First-principles data

When a vacancy of O next to a vacancy of Ti in tetragonal SrTiO3 (I4/mcm) (charge -2, on the O site with 2 Ti at 1.96 Å and 4 Sr at 2.67 to 2.85 Å, atom: Sr with 12 O at 2.64 to 3.15 Å, 3.1 Å from the defect) is calculated with r2SCAN, the net Bader charge on Sr in the ground state is 1.62 e and the Bader charge difference Δq of Sr (defective minus pristine crystal) is -0.01 e.
When a Ti$_{i}$ center in α-Ga$_2$O$_3$ (#167) (chemical potentials referenced to the elemental phases) is calculated with r2SCAN with HSE06 band edges (remark: a lower state may be missing; the guest may have taken a host atom's site; an unsure finite-size correction; not checked against measurements), the defect formation energy E^f for a mid-gap Fermi level is -3.51 eV and the favored charge state for the Fermi level at the gap center is 4 e.
When gaseous GeCl(OMe)⁻ (doublet, anion of: chloro(methoxo)germanium) is calculated with ωB97X-D3(BJ), the internuclear separation R(Ge–Cl) is 2.369 Å, the internuclear separation R(Ge–O) is 1.856 Å and the Cl–Ge–O valence angle is 97 deg.
We ran HSE06 on r2SCAN geometries on an O atom (bonded to 1 In and 2 Zn; 3.11 Å from the defect) at an O vacancy (charge +2; the missing O was bonded to 1 In and 3 Zn; nearest metals Zn at 2.0 Å, Zn at 2.3 Å, In at 2.6 Å, Zn at 2.7 Å and Zn at 3.3 Å) in amorphous In-Zn oxide (In:Zn = 1:3) (remark: such values missed their lab check; a learned potential made the glass; the sign means little, as η is near 1) and found that its ¹⁷O quadrupolar coupling constant C_Q is -3.13 MHz.
When gaseous Cr(CO)5⁻ (doublet, anion of: pentacarbonylchromium) is calculated with ωB97X-D3(BJ), the E$_{ZPE}$ is 1.135 eV.
When an inhibitor layer of 1,2,4-triazole (bound by triazole + NH2* → C2H2N3* + NH3) on non-crystalline Si$_3$N$_4$ with 4.3 surface NH$_2$ and 4.3 surface NH per square nanometer (1.16 nm² supercell) is calculated with rev-vdW-DF2//r2SCAN+rVV10 (remark: r2SCAN+rVV10 missed its lab check on layers' densities and losses; one patch of a glass that a learned potential made; the slab has a lower form; this layer may not form), the maximum coverage before sites run out or added molecules gain over 0.6 eV less than the first is 3.4 molecules per nm².
We ran r2SCAN (VASP) on Ge-site Ga at the (111) ESF in Ge (#227) (charge state -1, relative to its bulk site) (remark: not checked against measurements) and found that its site energy at 1.2 Å from the fault center (cubic stacking) is 0.018 eV, its relative energy of the site with local hexagonal stacking at a distance of 2.0 Å from the middle of the fault is 0.016 eV, its relative energy of the site with local hexagonal stacking at a distance of 4.5 Å from the middle of the fault is 0.012 eV, its site energy at 5.3 Å from the fault center (cubic stacking) is 0.016 eV and its site energy at 8.6 Å from the fault center (cubic stacking) is 0.002 eV.
We ran r2SCAN on a Zn atom (bonded to 4 O; 3.93 Å from the defect) at an O vacancy holding two H (charge 0; as two H on metals; the missing O was bonded to 2 In, 1 Ga and 1 Zn; nearest metals Zn at 2.0 Å, Ga at 2.4 Å, In at 2.5 Å, In at 2.5 Å and Ga at 3.3 Å) in low-density a-InGaZnO$_4$ model with ρ = 4.75 g·cm⁻³ (remark: not checked against measurements; a learned potential made the glass; with the core hole its sign may differ) and found that its initial-state chemical shift of the Zn 1s binding energy from its mean in the defect-free film is -0.39 eV and its initial-state Zn 1s core-level binding energy shift relative to the same atom in the defect-free structure is 0.03 eV.
We ran PBEsol on an unsupported (110) film with a thickness of 1.2 nm, made of CoAl (#221) (6-atomic-layer slab, ordered Cl adsorption on the top side at a coverage of 8.9 × 10¹⁴ atoms/cm², conduction along [1-10] at 300 K) (remark: not checked against measurements; the adsorbed atoms are so close that they probably repel and overlap) and found that its G$_{ball}$/W is 4.96 G₀/nm, its ballistic conductance per unit cross-sectional area is 0.321 ×10¹⁵ S/m², its ballistic G/A as a fraction of the bulk value is 0.735, its fraction of bulk conductivity at the same constant scattering time is 0.397 and its fraction of the adsorbate-free film's ballistic conductance along the same lattice direction is 0.758.
We ran ωB97M(2)//PBE0-D3(BJ) on the gas-phase reaction SnMe3(NHEt) → SnHMe3 + HN=CHMe (remark: not checked against measurements) and found that its reaction enthalpy change, ΔH$_{rxn}$ (298 K) is 87.2 kJ/mol.
We ran r2SCAN on r2SCAN+rVV10 geometries on the reaction Si-Si + HF → Si-F + H-Si of one molecule with one Si-Si bond in silicon-rich amorphous SiN:H containing 13 at.% hydrogen (modeled as Si$_{52}$N$_{56}$H$_{16}$) (cleaving one typical 2.34 Å bond, attacked Si center with 3 N and 1 Si ligands, leaving Si with 3 N and 1 Si, angles to the bond at the leaving atom 94°, 101° and 129°) (remark: the same calculation in r2SCAN+rVV10 missed its lab check on reaction energies; the glass is a bond-switching model; other bonds change too) and found that its ΔE$_{rxn}$ (vs. free molecule + empty glass, negative = favourable) is -0.41 eV.
We ran PBEsol on wurtzite-type GaN with gadolinium substituted on 16.7% of the cation sites (fully relaxed, single Ga$_{40}$Gd$_8$N$_{48}$ SQS) (remark: not checked against measurements) and found that its ε$_{11}$^S (static, ⊥ c) is 11.42 and its ε$_{33}$^S (static) is 13.36.
We ran ωB97M-V//ωB97X-D3(BJ) on the gas-phase reaction HfCp2Cl2 + Si(OH)2(OSiH3)2 → Hf(OSi(OH)(OSiH3)2)CpCl2 + CpH (second reactant: a molecular model of a geminal silanol; surface modeled: silica) and found that its Eckart tunneling correction factor for the highest transition state at 100 °C is 3, its Eckart tunneling correction factor for the highest transition state at 200 °C is 1.9, its Eckart tunneling correction factor for the highest transition state at 300 °C is 1.6 and its Eckart tunneling correction factor for the highest transition state at 400 °C is 1.4.
We ran r2SCAN on a Sc$_{i}$ center in Al$_3$Sc (#221) (remark: not checked against measurements; its lowest form is Sc on Al's site plus Al interstitial) and found that its migration volume ΔV$_m$ is 0.3 Å³, its attempt frequency from Vineyard theory is 16 THz and its absolute value of the saddle-point imaginary phonon frequency is 2.1 THz.
When an In atom (bonded to 6 O; 3.77 Å from the defect) at an O vacancy holding one H (charge +1; as H on metal; the missing O was bonded to 4 In; nearest metals In at 2.0 Å, In at 2.5 Å, In at 2.6 Å, In at 3.0 Å and In at 3.7 Å) in amorphous form of In$_2$O$_3$ is calculated with LAK on r2SCAN geometries (remark: such values missed their lab check, which had only other elements; a learned potential made the glass), the ¹¹⁵In C_Q is 179 MHz.
We ran transition-state theory on HSE06-D3(BJ)//r2SCAN+rVV10 with a CCSD(T) cluster correction on the etch step (*O)SiF3 + HF(g) → *OH + SiF4(g) (HF breaking the last Si-O back bond; once the site has reacted with 1 HF) on α-quartz SiO$_2$(0001) at a coverage of 9.7 F nm⁻² (1.44 nm² surface cell) (remark: r2SCAN+rVV10 missed its lab check on barriers) and found that its log10 of the forward rate per vacant site (s⁻¹) from the gas at a reactant partial pressure of 1 Torr and 25 °C is -16.5, its log10 of the forward rate per vacant site (s⁻¹) from the gas at a reactant partial pressure of 1 Torr and 250 °C is -8.7, its log10 of the forward rate per vacant site (s⁻¹) from the gas at a reactant partial pressure of 1 Torr and 600 °C is -4.4, its log10 of the rate constant in s⁻¹ for reaction from the adsorbed state at 25 °C is -10.6 and its log10 of the rate constant in s⁻¹ for reaction from the adsorbed state at 250 °C is -1.4.
We ran a collision-limit estimate on ωB97M(2)//PBE0-D3(BJ) on the gas-phase reaction Zn(NH2)(NMe2) → Zn(NMe2) + NH2 (remark: not checked against measurements) and found that its upper bound on log10(k∞/s⁻¹) at 200 °C is -21.9, its upper bound on log10(k∞/s⁻¹) at 300 °C is -14.9 and its upper bound on log10(k∞/s⁻¹) at 400 °C is -10.0.
We ran HSE06 on r2SCAN geometries on a Zn atom (bonded to 4 O; 3.84 Å from the defect) (the lower in coupling of 2 such) at an O vacancy holding two H (charge +2; as one H on metal and a hydroxyl; the missing O was bonded to 4 Zn; nearest metals Zn at 2.1 Å, Zn at 2.2 Å, Zn at 2.3 Å, Zn at 2.8 Å and Zn at 3.7 Å) in amorphous Ga-Zn mixed oxide with a molar Ga-to-Zn ratio of 1:5 (remark: such values missed their lab check; a learned potential made the glass) and found that its C_Q (e²qQ/h) of ⁶⁷Zn is -27.6 MHz.
We ran PBEsol + defect scattering theory on Ti on Al's site in Ni2Al3 (P-3m1) (the 2d Al site) (remark: not checked against measurements) and found that its Δρ$_0$,avg/c in the dilute limit is 15.3 μΩ cm per at.%.
When w-GaN ((0001) thin film under -1% biaxial strain) is calculated with LDA (remark: not checked against measurements), the k_t² is 1.2 %.
When Y-doped, O-deficient tetragonal Hf$_{0.5}$Zr$_{0.5}$O$_2$ (P42/nmc) with Y on 6.25% of cation sites and compensating vacancies on 1.56% of O sites (in-plane lattice fixed to the polar phase's (001) plane at -2% biaxial strain, most stable orientation of this phase, one Hf$_{15}$Zr$_{15}$Y$_2$O$_{63}$ special quasirandom structure) is calculated with r2SCAN+rVV10 (remark: not checked against measurements), the mean high-frequency relative permittivity is 4.89.
When an isolated pair of neutral Tc and Sn atoms (lowest electronic state found, relative to the separate atoms) is calculated with scalar-relativistic r2SCAN (remark: not checked against measurements; r2SCAN's free Tc atom has a configuration that isn't the lowest in CCSD(T)), the energy relative to the separated atoms at R = 1.8 Å is 6.227 eV, the energy relative to the separated atoms at R = 2 Å is 0.338 eV, the energy relative to the separated atoms at R = 2.2 Å is -2.059 eV and the energy relative to the separated atoms at R = 2.4 Å is -2.854 eV.
We ran r2SCAN+rVV10//rev-vdW-DF2 on Al(CH$_3$)Br* → AlBr* + CH$_3$* on Mo(111) (remark: the same calculation in rev-vdW-DF2 missed its lab check) and found that its intrinsic activation energy of the surface step, from the adsorbed reactant is 0.50 eV.
When splitting of chemisorbed CH$_2$CH into adsorbed C$_2$H$_2$ and a hydrogen adatom on Si-terminated CoSi$_2$(111) is calculated with r2SCAN+rVV10//rev-vdW-DF2 (remark: not checked against measurements), the reaction energy for separately adsorbed reactants and products is -0.16 eV.
When the ligand transfer Cl* + Hacac → acac* + HCl, which hands acac to a top Cu atom (originally bonded to 3 Cl) on CuCl surface with (110) orientation (1.60 nm² surface cell) is calculated with r2SCAN+rVV10 (remark: not checked against measurements; the product has a lower form; the whole slab distorted, so it may not be the real surface), the reaction energy from the separated reactants to the separated products is 1.06 eV and the desorption energy of the volatile product is 0.46 eV.
We ran rev-vdW-DF2 on TiCl$_4$ on clean NiAl(110) (coverage 1.08 × 10¹⁴ cm⁻², molecular state) and found that its shortest Ti_ads–Ni_surf bond distance is 2.26 Å.
We ran HSE06 on r2SCAN geometries on an O atom (bonded to 4 Ga; to 2 Ga and 1 Zn without the defect; 2.55 Å from the defect) at interstitial H (charge -1; as H on metal; nearest metals Zn at 1.6 Å, Ga at 2.2 Å, Ga at 2.4 Å, Ga at 2.9 Å and Ga at 3.0 Å) in amorphous Ga-Zn mixed oxide with a molar Ga-to-Zn ratio of 1:1 (remark: such values missed their lab check; a learned potential made the glass; usually not the lowest form at this charge; the sign means little, as η is near 1) and found that its ¹⁷O quadrupolar coupling constant C_Q is -2.29 MHz.
We ran r2SCAN+rVV10 on the band of the twist of BH2 bonded to two Ge (mixed with the wag of H bonded to B and Ge; one mode per cell) at the reacting site after the step B2H6(g) → BH3* + BH3(g) (at the two atoms of one dimer (bare Ge and bare Ge)) on otherwise H-covered Si(001)-2×1, with its top layer of Ge (cell area 2.4 nm²) (remark: the product may have lower forms) and found that its relative weight of the specified vibration in the band is 59 %.
When an isolated Ca atom dissolved interstitially in a-C:H (H atomic fraction 36%) (E$_F$ = E$_{CBM}$ − E$_g$/2) is calculated with r2SCAN+rVV10 on r2SCAN geometries (remark: not checked against measurements; the glass is a bond-switching model; charge or spin leaves the guest in some cells), the thermodynamically stable charge state is 1 e.
We ran ωB97M-V//ωB97X-D3(BJ) on the gas-phase dissociative ionization e⁻ + GeH2MeCl → GeH2Cl + CH3⁺ + 2 e⁻ (remark: not checked against measurements) and found that its thermochemical threshold at 0 K is 13.10 eV.
When wurtzite GaN with Mg on 12.5% of the cation sites and Zr on 12.5% of the cation sites (stress-free, one quasi-random Ga36Mg6Zr6N48 cell, uniform polarization reversal through the layered hexagonal structure) is calculated with r2SCAN+rVV10 (remark: not checked against measurements), the switching barrier E$_b$ is 274.8 meV per formula unit, the end-point energy difference of the switching path (final minus initial) at fixed dopant arrangement is -2.3 meV per formula unit and the P$_s$ = ΔP/2 along the c axis is 121.9 μC/cm2.
When the reaction CH3NC(CH3)NCH* → CH3NC(CH3)NC* + H* on Ir(111) is calculated with r2SCAN+rVV10//rev-vdW-DF2 (remark: the same calculation in rev-vdW-DF2 missed its lab check), the intrinsic activation energy of the surface step, from the adsorbed reactant is 0.75 eV.